Computed values

With r2SCAN+rVV10, we obtain for tetragonal Sn$_2$BeMgAs$_4$ in I$\bar{4}$, #82 an absolute value of the nuclear quadrupole coupling constant of beryllium of 0.0066 MHz, a position of the highest-frequency peak in the beryllium NQR spectrum of 0.0033 MHz, a V$_{zz}$ at the As nucleus of -21.9 ×10²¹ V/m², an EFG asymmetry parameter η at the As site of 0.56, an absolute value of the nuclear quadrupole coupling constant of arsenic of 164 MHz and a position of the highest-frequency peak in the arsenic NQR spectrum of 86.5 MHz. With r²SCAN, we obtain for tetragonal AlIr$_3$V$_2$ in P4/mmm, #123 an ω$_p$ of 4.05 eV, a Fermi velocity v$_F$ (rms) of 3.93 ×10⁵ m/s, a ρ·λ of 14.7 ×10⁻¹⁶ Ω m², a smallest intraband plasma frequency of 4.02 eV, a highest plasma frequency ω$_p$ in any direction of 4.06 eV and a resistivity × MFP along the best axis of 13.9 ×10⁻¹⁶ Ω m². With r2SCAN+U, we obtain for monoclinic GaCoBi$_2$O$_6$ in Cm, #8 a V$_{zz}$ at the Bi nucleus of -34.5 ×10²¹ V/m², an EFG asymmetry parameter η at the Bi site of 0.37, an absolute value of the nuclear quadrupole coupling constant of bismuth of 352 MHz, a position of the highest-frequency peak in the bismuth NQR spectrum of 58.0 MHz, a V$_{zz}$ at the Co nucleus of 15.4 ×10²¹ V/m² and an EFG asymmetry parameter η at the Co site of 0.02. Calculations on Ca2Ni2Al3 in C2/m with r²SCAN yield an elastic constant C$_{44}$ of 80.8 GPa, an elastic constant C$_{55}$ of 36.6 GPa, an elastic constant C$_{66}$ of 38.1 GPa, an elastic constant C$_{15}$ of -11.1 GPa, an elastic constant C$_{25}$ of -0.8 GPa and an elastic constant C$_{35}$ of 27.6 GPa. With r2SCAN+rVV10 shifted to the HSE06 gap, we obtain for LiSeH·H2O in C2/m a threshold energy for direct absorption of 1 per micrometer of 4.64 eV, a computed E$_{onset}$ − E$_g$ of 0.05 eV, a threshold energy for direct absorption of 10 per micrometer of 5.24 eV, a 589 nm absorption coefficient due to k-conserving transitions of 0.00 per μm and an ideal solar conversion efficiency of a 0.5 micron thick PV cell without phonon-assisted absorption of 0.0 %. Calculations on trigonal OsAlPbO$_6$ in P312, #149 with r²SCAN yield a net magnetic moment μ of 0.00 μB/atom. With r²SCAN, we obtain for monoclinic SnIn$_3$Zn in P2$_1$/c, #14 a volume of 24.9 A^3/atom. With r²SCAN, we obtain for tetragonal Hf$_2$ScP$_2$ in P4/mbm, #127 an ω$_p$ of 2.14 eV, a Fermi velocity v$_F$ (rms) of 2.78 ×10⁵ m/s, a ρ·λ of 31.5 ×10⁻¹⁶ Ω m², a smallest intraband plasma frequency of 1.55 eV, a highest plasma frequency ω$_p$ in any direction of 2.99 eV and a resistivity × MFP along the best axis of 16.4 ×10⁻¹⁶ Ω m².